First-principles data

- FeCoCl3I [P1]: PET-OMat-S (machine-learned potential) bulk modulus B 5 GPa
- BaMgAg2Al [I-4m2]: MACE-MPA-0 (machine-learned potential) bulk modulus B 35 GPa